First-principles data

Crystal & Symmetry & Case & Method & Remark & Result \\
\hline
zirconium disilicide & Cmcm & mode I cleavage on (100), C49 structure, axes c < a < b, a cut that shares one atomic plane's atoms between the two sides, with 1 Zr and 1 Si per cell outermost on one side and 1 Zr and 3 Si per cell on the other & r²SCAN & - & longitudinal elastic constant normal to the plane 249 GPa \\
m-zirconium(IV) oxide & - & oxygen vacancy complexed with strontium incorporated on the zirconium sublattice, charge -1, spin 1/2, on the O site with 3 Zr at a mean 2.09 Å, about C1 symmetry & PBEsol on HSE06 geometries & - & N↑ − N↓ summed over all O atoms 0.30 electrons; N↑ − N↓ summed over all Sr atoms 0.14 electrons; N↑ − N↓ summed over all Zr atoms 0.56 electrons \\
ZrSiO4 & I41/amd & N migration by the vacancy mechanism, path: the lowest for long-range travel, on O's site, paired with a vacancy of O, charge -1 & PBEsol & not checked against measurements & migration energy barrier 3.61 eV \\
gaseous MoF2Cl2 & - & name: dichlorodifluoromolybdenum & G0W0@ωB97X-D3(BJ)//ωB97X-D3(BJ) & not checked against measurements & vertical ionization energy from occupied level 13 (counted from the HOMO, degenerate levels as one) 15.8 eV; vertical ionization energy from occupied level 14 (counted from the HOMO, degenerate levels as one) 16.2 eV; vertical ionization energy from occupied level 15 (counted from the HOMO, degenerate levels as one) 16.6 eV; vertical ionization energy from occupied level 16 (counted from the HOMO, degenerate levels as one) 16.9 eV; vertical ionization energy from occupied level 17 (counted from the HOMO, degenerate levels as one) 25.3 eV; vertical ionization energy from occupied level 18 (counted from the HOMO, degenerate levels as one) 36.4 eV \\
Si0.5Ge0.5(100)-(2×1), with one H on each dimer atom, after adsorbing 13.1 O per nm² & - & 1.23 nm² cell & r2SCAN+rVV10 & a rebuilt layer, which a real surface needn't reach; from a provisional projection; one random arrangement of the alloy & mean back-bond ICOHP before the modification step for surface silicon that takes up 2 added O (only bonds to germanium and silicon that remain intact) -5.44 eV; ICOHP averaged over the intact back bonds from surface Si carrying 2 added O to its Ge and Si neighbors, after modification -5.55 eV \\
CH3CH2CH2CH_ads → CH3CH2CH2C_ads + H_ads on aluminum-terminated Ni2Al3(10-11) & - & - & optB88-vdW//rev-vdW-DF2 & not checked against measurements & reaction energy at infinite separation of the adsorbed species -0.43 eV \\
3C-SiC & F-43m & F on C's site, net spin 0 μB at charge +3 and 1 μB at charge +2 & HSE06 & such barriers missed their lab check, and real ones can be far lower & classical electron trapping barrier from configuration-coordinate potential energy curves, defect charge +3 before capture 1.90 eV; Marcus barrier height for electron trapping at the defect with charge +3 1.28 eV; hole capture barrier Eb (classical, CCD, initial charge state q = +2) 0.85 eV; Marcus barrier for hole capture in charge state +2 1.24 eV \\
short-circuited IrAl(110)/ZrO2(001)/IrAl(110) capacitor with a ferroelectric Pca2_1 film & - & 8 cation planes thick, CsCl-type IrAl strained to fit the film, abrupt single-domain model, polarization counted from cubic fluorite & r2SCAN+rVV10 & this method missed its lab check; includes any change in the interface's bonding & Φn(P away from electrode) − Φn(P toward electrode) -0.39 eV; effective screening length λ -0.029 Å \\
reaction Rh(MeCp)(chd)(g) + 12 HCOOH(g) → Rh(s) + 24 CO(g) + 39/2 H2(g) & - & chd: 1,3-cyclohexadiene & optB88-vdW//rev-vdW-DF2 & this method missed its lab check, putting depositions too far uphill & reaction energy (electronic) 27.19 eV; reaction Gibbs energy at 200 °C with all gaseous species at partial pressures of 1 bar 1.83 eV; reaction Gibbs energy at 300 °C with all gaseous species at partial pressures of 1 bar -2.40 eV; reaction Gibbs energy at 400 °C with all gaseous species at partial pressures of 1 bar -6.65 eV \\
α-cristobalite SiO2(101) with 4.9 single silanols per nm² & - & band of the skeletal bend at N bonded to two C and Si (mixed with the skeletal bend at Si bonded to two C, N and O; rock of CH3 bonded to C; one mode per cell) at the reacting site after the step O-H* + SiMe3(NEt2) → O-SiMe2(NEt2)* + CH4, 1.6 nm² cell & PBEsol & not checked against measurements; the product may have lower forms; rough, from few k-points & infrared intensity per cell, sum of the two in-plane polarizations 29 km/mol \\
GaF3(01-12) plus one GaF3 unit & - & reaction Ga* + 3 F* + C2H6(g) → GaF2(C2H5)(g) + HF(g) at the added Ga atom (originally bonded to 6 F), 2.01 nm² cell & ωB97M-V//r2SCAN+rVV10 & r2SCAN+rVV10 missed its lab check on which materials etch & overall ΔE per removed atom 3.33 eV \\
gas-phase dissociative ionization e⁻ + W(CO)5(py) → W(CO)4(py) + CO⁺ + 2 e⁻ & - & py: pyridine & PBE0-D3(BJ)//ωB97X-D3(BJ) & not checked against measurements & thermodynamic energy threshold E_thr at 0 K 15.88 eV \\
NH2 on InP(100)-(2×2) whose top layer is P dimers, each capped by one H & - & coverage 0.72 per nm², intact & HSE06-D3//r2SCAN+rVV10 & not checked against measurements; the program warned about an electronic state; a self-trapped state could be lower; the gap nearly closes, so it's sensitive to the cell and method; at best metastable, as a reacted form is lower in r2SCAN+rVV10 & adsorption energy, defined as E(adsorbate/surface) − E(surface) − E(free adsorbate) -1.45 eV \\
a-HfO2 surface at a coverage of 6.7 OH/nm² & - & band of the O-H stretch of weakly hydrogen-bonded OH bonded to two Hf (the higher in wavenumber of 2 such; 2 modes per cell) at the reacting site after the step O-H* + HfCl4 → O-HfCl3* + HCl, 1.2 nm² cell & PBEsol & not checked against measurements; one small patch, and a learned potential made the glass; the product may have lower forms & per-cell infrared absorption intensity for light polarized normal to the surface 49 km/mol \\
parallel bilayer of GaSe-type AlS in AbbA BccB stacking & - & sites lettered from the bottom, anions in capitals & r2SCAN+rVV10 & not checked against measurements & potential step ΔV (upper minus lower vacuum) 11.1 mV; site-averaged interlayer electrostatic potential difference φ_upper − φ_lower 10.1 mV; sheet density of electrons donated by the lower layer to the upper layer -0.04 ×10¹² cm⁻² \\
short-circuited Ir(111)/Hf0.5Zr0.5O2(111)/Ir(111) capacitor with the film in the ferroelectric Pca2_1 phase & - & 6 cation planes thick, ordered alloy, fcc Ir strained to fit the film, abrupt single-domain model, polarization counted from cubic fluorite, with 1/2 N added for each outermost cation at its top interface, polarized away from the top interface, at the interface that the polarization points toward & r2SCAN+rVV10 & not checked against measurements & O(film)–Ir(electrode) contacts per unit interface area 6.6 per nm²; closest O(film)···Ir(electrode) contact 2.03 Å; average length of interfacial contacts between O atoms of the film and Ir atoms of the electrode 2.08 Å; Zr(film)–Ir(electrode) contacts per unit interface area 15.5 per nm²; closest Zr(film)···Ir(electrode) contact 2.91 Å; average length of interfacial contacts between Zr atoms of the film and Ir atoms of the electrode 3.34 Å \\